Computed values

PmTl6In (space group #123); DFT (r2SCAN); E_f -0.15 eV per atom
RbHg3 (space group #194); DFT (r2SCAN); E_f -0.24 eV per atom
MnFeAs (space group #189); DFT (r2SCAN); E_f -0.21 eV per atom
Mg(ClO2)2 (space group Ccce); r²SCAN+rVV10; E_f -0.73 eV per atom
double perovskite barium nickel tungstate; r²SCAN+U; E_f -2.62 eV per atom
HfZr3OBr4 (space group #160); r²SCAN+rVV10; E_f -1.66 eV per atom
strontium azide (space group #12); r²SCAN+rVV10; E_f -0.25 eV per atom [experimental value: Sr(N3)2 (Fddd): formation enthalpy 8.8 kJ/mol (298 K)]
thallium antimony sulfide (space group #11); DFT (PBE); E_f -0.33 eV per atom
LaNi2 (space group #139); DFT (r2SCAN); E_f -0.21 eV per atom [experimental value: LaNi2 (phase not stated): formation enthalpy -59.9 kJ/mol, or -0.207 eV/atom]
ThReB4 (space group #65); DFT (r2SCAN); E_f -0.58 eV per atom
BaBr2Cl4 (space group #10); DFT (r2SCAN); E_f -1.27 eV per atom
TaSeBr2 (space group #63); rev-vdW-DF2; E_f -0.73 eV per atom